Calculated properties

mTASK run on In5GaP5As (P3m1) finished: computed widest gap near the Fermi level = 1.164 eV, computed gap between filled and empty levels = 1.164 eV
AM05 run on ordered Mg0.5Zn1.5Rh(010) surface (P21/m, No. 11), 8.1 Å film (remark: doubtful: it includes the strain energy of another functional's geometry) finished: surface energy = 1.93 J/m2
HSE06 run on Mg4HgSeTe4 (Imm2) finished: bulk modulus = 39 GPa
PBEsol run on IrIn2 (I4/mcm, No. 140) (remark: without LO-TO splitting) finished: highest zone-center phonon frequency = 203 cm-1
HSE06 run on Bi2SeO6 (Ccce), (110) surface, 5.3 Å film finished: electron affinity = 2.77 eV
HSE06 run on Y4BS3 (Cmmm, No. 65) finished: transverse speed of sound in a polycrystal = 3.748 km/s, elastic Debye temperature = 448.6 K
r²SCAN run on TiNb3C3 (R3m, No. 160) finished: lattice constant a = 3.115 Å, lattice constant c = 30.68 Å
HSE06 run on Hf3CSb(100) surface (Cmcm, No. 63), 3.5 Å film (remark: doubtful: it includes the strain energy of another functional's geometry) finished: surface energy = 2.04 J/m2
PBEsol run on Cr2Rh5 (C2/c), (001) surface, 16.9 Å film finished: work function = 4.56 eV
PBEsol run on Ba2AgAu4Sb3 (C222, No. 21), zinc substitutional on gold (site 3 of 3), 1 in 12 finished: density of states within about 0.4 eV of the Fermi level = 0.322 states/eV per atom
r2SCAN+D4 run on K4AuCl3 (Pm-3m, No. 221), sulfur substitutional on chlorine, 1 in 12 finished: net spin moment of the cell = 1 μB, largest spin moment on one atom = 0.794 μB
PET-OMat-S (machine-learned potential) run on NbCrB8 (C2/m, No. 12) finished: bulk modulus = 247 GPa